## Zn on In's site near the interface of amorphous HfO2 on amorphous In2O3, 3.1 Å into the amorphous In2O3 from interface 1
TASK results
remark: one site in one model; the glass itself may hold the carrier; includes a wider rearrangement of the stack; involves a charge at which the stack's own anions bond to each other; the same calculation in HSE06 missed its lab check
E(+2/+1) − E_V, with E_V of amorphous In2O3: 0.08 eV
E(+1/-1) − E_V, with E_V of amorphous In2O3: 0.84 eV